Crystal	Symmetry	Method	Atomic volume [Å3/atom]
AlCdZn	P4mm	PBE+D3(BJ)	18.3